First-principles data

Nb3YBa4O12 [No. 229] was studied in HSE06, where its calculated band gap E_g equals 0.00 eV.
Within r²SCAN+rVV10, CuC8H16S4I [No. 79] is found to have an abs(C_Q) for S of 37.5 MHz, a frequency of the uppermost S NQR line of 20.2 MHz, an I-site V_zz of 25.3 ×10²¹ V/m², an EFG asymmetry (I) of 0.00, an abs(C_Q) for I of 421 MHz and a frequency of the uppermost I NQR line of 126 MHz.
double perovskite InKCs2F6 was studied in r²SCAN, where its bandgap (r2SCAN, SOC not included) equals 6.58 eV.
Within r²SCAN+rVV10, MgRa2As2 [No. 72] is found to have a Ra-site V_zz of -13.4 ×10²¹ V/m², an EFG asymmetry (Ra) of 0.04, a Mg-site V_zz of -0.37 ×10²¹ V/m², an EFG asymmetry (Mg) of 0.61, an abs(C_Q) for Mg of 1.79 MHz and a frequency of the uppermost Mg NQR line of 0.505 MHz.
C5H6N2NiO6 [No. 2] was studied in r²SCAN+U+rVV10, where its local magnetic moment on Ni equals 1.71 μ_B.
Within r²SCAN+rVV10, C26H26Br2N4O2 [P-1] is found to have a C 2p PDOS per atom integrated over occupied states of 2.8, a barycentre of the filled part of the C 2p band referenced to the valence band edge E_v of -5.04 eV, a H 1s PDOS per atom integrated over occupied states of 0.7, a barycentre of the filled part of the H 1s band referenced to the valence band edge E_v of -5.26 eV, an O 2p PDOS per atom integrated over occupied states of 4.6 and a barycentre of the filled part of the O 2p band referenced to the valence band edge E_v of -3.76 eV.
RuGe [No. 62] was studied in r²SCAN, where its 400–700 nm absorption cross section per volume of a sphere in water in the small-particle limit equals 12 μm²/μm³ and its 700–1350 nm absorption cross section per volume of a sphere in water in the small-particle limit equals 4.2 μm²/μm³.
C2H8ONI [P-1] was studied in r²SCAN + SOC, where its valence-band spin splitting Δ_v equals 0.00 meV, its linear spin-splitting coefficient for holes equals 0.00 eV Å, its conduction-band spin splitting Δ_c equals 0.00 meV and its spin-splitting strength α in the conduction band equals 0.00 eV Å.
Within r²SCAN+rVV10, Nb2TeSe8 [I422] is found to have a nearest-neighbour Se–Se distance of 2.43 Å, a shortest Nb–Se distance of 2.61 Å and a nearest-neighbour Te–Te distance of 2.72 Å.
Within r²SCAN+U, Mn3VP6O24 [No. 146] is found to have a cell volume per atom of 12.0 Å³/atom.
Within r²SCAN, Fr2CO3·3H2O [P2/c] is found to have a H 1s PDOS per atom integrated over occupied states of 0.4, a barycentre of the filled part of the H 1s band referenced to the valence band edge E_v of -7.31 eV, a C 2p PDOS per atom integrated over occupied states of 1.4, a barycentre of the filled part of the C 2p band referenced to the valence band edge E_v of -5.69 eV, an O 2p PDOS per atom integrated over occupied states of 5.0 and a barycentre of the filled part of the O 2p band referenced to the valence band edge E_v of -3.46 eV.
Within r²SCAN, Zn4Ti3Zr [No. 123] is found to have an abs(C_Q) for Zn of 1.10 MHz and a frequency of the uppermost Zn NQR line of 0.326 MHz.
Rb4H2BrCl [No. 10] was studied in r²SCAN+rVV10, where its calculated smallest valence-to-conduction band separation at the same k-point equals 3.81 eV.
Within r²SCAN, α-lanthanum disulphide is found to have a hole effective mass along c of 0.31 m_e, a hole effective mass along [010] of 0.51 m_e and an a-axis hole effective mass of 6.6 m_e.
Np3PaCs4S12 [No. 229] was studied in r²SCAN+rVV10, where its formation energy per atom equals -1.61 eV/atom.
TaTi3Hf2N6 [No. 12] was studied in r²SCAN, where its elastic stiffness constant C44 equals 203 GPa, its elastic stiffness constant C55 equals 192 GPa, its elastic stiffness constant C66 equals 161 GPa, its elastic stiffness constant C15 equals -47.4 GPa, its elastic stiffness constant C25 equals 28.3 GPa and its elastic stiffness constant C35 equals -1.3 GPa.